isolated Co adatom on Ta(110) with 25% Zr in the top layer; transition-state theory on r²SCAN+rVV10 (remark: not checked against measurements; functionals disagree on its spin; the slab's magnetism may be an artefact; the added element's arrangement is assumed); hopping rate per path in the easiest direction at 25 °C 3.2e-05 s⁻¹; hopping rate per path in the easiest direction at 100 °C 0.088 s⁻¹; hopping rate per path in the easiest direction at 250 °C 730 s⁻¹; hopping rate per path in the easiest direction at 400 °C 110000 s⁻¹